compound, space group, theory, result
NaYVWO6, P21, r2SCAN+U, maximum magnetic moment on an individual atom 2.03 Bohr magnetons; magnetisation μ0M 0.00 T; E(lowest non-FM order) − E(FM) -16 meV per magnetic atom
Ca9FeO10, C2/m, HSE06, ΔEf -2.83 eV per atom